Calculated properties

compound; space group; theory; result
C6H8NNaO5; Ima2, No. 46; r2SCAN+rVV10; "nearest neighbours (O–H) 0.98 Å; nearest neighbours (C–H) 1.08 Å; nearest neighbours (O–N) 1.24 Å; nearest neighbours (C–O) 1.30 Å; nearest neighbours (C–C) 1.37 Å; nearest neighbours (Na–O) 2.32 Å"
CsYCuCl5; C2/c; r2SCAN+rVV10; "nearest neighbours (Cu–Cl) 2.32 Å; nearest neighbours (Y–Cl) 2.61 Å; nearest neighbours (Cs–Cl) 3.32 Å"
Al2 Fe1 Mn1; Cmmm, No. 65; DFT (r2SCAN); "nearest neighbours (Fe–Al) 2.65 Å; nearest neighbours (Mn–Al) 2.65 Å"
Ca1 Sn9 Sr2; P4/mmm, No. 123; DFT (r2SCAN); "nearest neighbours (Ca–Sn) 3.35 Å; nearest neighbours (Sn–Sn) 3.35 Å; nearest neighbours (Sr–Sn) 3.40 Å"
Ag2 Cu1 Mg4; R-3m, No. 166; DFT (r2SCAN); "nearest neighbours (Mg–Ag) 2.72 Å; nearest neighbours (Mg–Cu) 2.78 Å"
Ag12 Cu1 In3; P4/mmm, No. 123; DFT (r2SCAN); "nearest neighbours (Ag–Ag) 2.80 Å; nearest neighbours (Cu–Ag) 2.80 Å; nearest neighbours (Ag–In) 2.95 Å"
Br6 K1 Tl1 U1; P-31c, No. 163; r2SCAN+U; "nearest neighbours (U–Br) 2.80 Å; nearest neighbours (Tl–Br) 3.31 Å; nearest neighbours (K–Br) 3.34 Å"
Ga2 I4 Rb1 Tl1; P2/m, No. 10; r2SCAN+rVV10; "nearest neighbours (Ga–I) 3.28 Å; nearest neighbours (Tl–I) 3.51 Å; nearest neighbours (Rb–I) 3.55 Å"
B1 Sc2 Sn1 Y1; P4/mmm, No. 123; DFT (r2SCAN); "nearest neighbours (Sc–B) 2.35 Å; nearest neighbours (Y–B) 2.48 Å; nearest neighbours (Y–Sn) 3.32 Å"
Ga3 Ge1 Nb2; C2/m, No. 12; DFT (r2SCAN); "nearest neighbours (Ga–Ga) 2.47 Å; nearest neighbours (Ge–Ge) 2.59 Å; nearest neighbours (Nb–Ge) 2.62 Å"
Al4 Ba2 Pd1 Si3; P-4m2, No. 115; DFT (r2SCAN); "nearest neighbours (Al–Si) 2.56 Å; nearest neighbours (Pd–Al) 2.56 Å; nearest neighbours (Ba–Si) 3.45 Å"
Ca5 Po6 Sr1; C2/m, No. 12; r2SCAN+rVV10; "nearest neighbours (Ca–Po) 3.21 Å; nearest neighbours (Sr–Po) 3.34 Å"
Ac1 Hg1 I1 O6; P312, No. 149; DFT (r2SCAN); "nearest neighbours (I–O) 1.89 Å; nearest neighbours (Hg–O) 2.35 Å; nearest neighbours (Ac–O) 2.54 Å"
Sn1 Zr3; Cmcm, No. 63; DFT (r2SCAN); "nearest neighbours (Zr–Zr) 2.98 Å; nearest neighbours (Zr–Sn) 3.03 Å"
O6 Pd1 Sr2 Ti1; P2_1/c, No. 14; DFT (r2SCAN); "nearest neighbours (Ti–O) 1.95 Å; nearest neighbours (Pd–O) 1.99 Å; nearest neighbours (Sr–O) 2.54 Å"
Cl5 Np2 O2; C2/m, No. 12; r2SCAN+U; "nearest neighbours (Np–O) 2.03 Å; nearest neighbours (Np–Cl) 2.74 Å"
Ru3 Ta5; Cmmm, No. 65; DFT (r2SCAN); "nearest neighbours (Ta–Ru) 2.72 Å; nearest neighbours (Ta–Ta) 2.76 Å"
Mg4PtGa3; Pmm2; DFT (r2SCAN); "nearest neighbours (Pt–Ga) 2.52 Å; nearest neighbours (Ga–Ga) 2.60 Å; nearest neighbours (Mg–Pt) 2.70 Å; nearest neighbours (Mg–Ga) 2.77 Å"
Ti3VIn2N2; P3m1; DFT (r2SCAN); "nearest neighbours (V–N) 2.06 Å; nearest neighbours (Ti–N) 2.07 Å; nearest neighbours (V–In) 2.91 Å; nearest neighbours (Ti–In) 2.97 Å"
Bi5 Pt2; C2/c, No. 15; r2SCAN+rVV10; nearest neighbours (Pt–Bi) 2.74 Å
MgFeRuP2; I-4m2; DFT (r2SCAN); "nearest neighbours (P–P) 2.25 Å; nearest neighbours (Fe–P) 2.27 Å; nearest neighbours (Ru–P) 2.27 Å; nearest neighbours (Mg–P) 2.99 Å"
Ge2 Ni1 Sr2; C2/m, No. 12; DFT (r2SCAN); "nearest neighbours (Ni–Ge) 2.42 Å; nearest neighbours (Sr–Ge) 3.12 Å"
Ga2 Y2 Zr1; P4/mbm, No. 127; DFT (r2SCAN); "nearest neighbours (Ga–Ga) 2.61 Å; nearest neighbours (Zr–Ga) 2.93 Å; nearest neighbours (Y–Ga) 3.00 Å"
K4 Ni1 P2 S8; P-1, No. 2; r2SCAN+rVV10; "nearest neighbours (P–S) 2.01 Å; nearest neighbours (Ni–S) 2.21 Å; nearest neighbours (K–S) 3.09 Å"
Am2 Cs1 Cu1 S4; Cmcm, No. 63; r2SCAN+rVV10; "nearest neighbours (Cu–S) 2.30 Å; nearest neighbours (Am–S) 2.76 Å; nearest neighbours (Cs–S) 3.36 Å"
Au1 C1 Hf3; Pm-3m, No. 221; DFT (r2SCAN); "nearest neighbours (Hf–C) 2.22 Å; nearest neighbours (Hf–Au) 3.14 Å"
La1 Nb1 O6 Ti1; Pna2_1, No. 33; DFT (r2SCAN); "nearest neighbours (Ti–O) 1.86 Å; nearest neighbours (Nb–O) 1.87 Å; nearest neighbours (La–O) 2.47 Å"
CrB-type ThCo; -; DFT (r2SCAN); nearest neighbours (Th–Co) 2.74 Å
Sc3Ni2PdGa3; P-62m; DFT (r2SCAN); "nearest neighbours (Ni–Ga) 2.55 Å; nearest neighbours (Pd–Ga) 2.59 Å; nearest neighbours (Sc–Ni) 2.72 Å"
Ca2PdZn4Ge3; P-4m2; DFT (r2SCAN); "nearest neighbours (Zn–Ge) 2.43 Å; nearest neighbours (Pd–Zn) 2.54 Å; nearest neighbours (Ca–Zn) 3.17 Å"
double perovskite La2ZnPtO6; -; DFT (r2SCAN); "nearest neighbours (Pt–O) 2.03 Å; nearest neighbours (Zn–O) 2.07 Å; nearest neighbours (La–O) 2.40 Å"
Ir5 Sc1 Y4; P4/mmm, No. 123; DFT (r2SCAN); "nearest neighbours (Sc–Ir) 2.81 Å; nearest neighbours (Y–Ir) 2.94 Å"